## TiW2Mo4Al (R3m), R3m order with 75% unlike pairs
EAM (force field) results
speed of sound (shear waves, polycrystal): 2.978 km s⁻¹
Debye temperature derived from elastic moduli: 391.1 K

## SrCaB$_4$C$_4$ (P4/mcc)
PET-OMAD-S (machine-learned potential) results
speed of sound (shear waves, polycrystal): 5.289 km s⁻¹
Debye temperature derived from elastic moduli: 783.5 K

## Mg3HgZn2S6 (P1), P1 order with 50% unlike pairs
PET-MAD-S 1.6 (machine-learned potential) results
speed of sound (shear waves, polycrystal): 2.451 km s⁻¹
Debye temperature derived from elastic moduli: 291.7 K

## GaAl$_4$P$_2$As$_3$ (R3m)
DFT (PBEsol) results
speed of sound (shear waves, polycrystal): 3.479 km s⁻¹
Debye temperature derived from elastic moduli: 412.1 K